First-principles data

## zinc-blende GeSi, P_Ge center, 1-in-16 replacement
GGA-PBE results
substitution energy: 0.48 eV

## B2 RuSi, As_Si center, 1-in-16 replacement
rSCAN results
remark: doubtful: it includes the strain energy of another functional's geometry
substitution energy: 1.64 eV

## willemite-II N4Si3 (space group I-43d), O_N center, 1-in-16 replacement
DFT-LDA results
remark: doubtful: it includes the strain energy of another functional's geometry
substitution energy: 1.01 eV

## C2SiTa (space group P6_3mc), P_C center (next to 4 Ta), 1-in-24 replacement
GGA-PBEsol results
remark: doubtful: it includes the strain energy of another functional's geometry
substitution energy: 0.32 eV

## LiPd2Tl (space group I4/mmm), In_Tl center, 1-in-8 replacement
GGA-PBE results
substitution energy: -0.82 eV

## 6H-SZn (space group P6_3mc), Li_Zn center (site 2 of 3), 1-in-18 replacement
PET-OMat-S (machine-learned potential) results
substitution energy: 0.00 eV

## PtS4Sn (space group P-3m1), Sb_Sn center, 1-in-4 doping, with +2% equibiaxial strain parallel to (0001)
r2SCAN+D3(BJ)-ATM+SOC results
substitution energy: 1.25 eV

## hexagonal CW, Se_C center, 1-in-18 doping, with -3% equibiaxial strain parallel to (0001)
PET-OMAD-S (machine-learned potential) results
substitution energy: 4.64 eV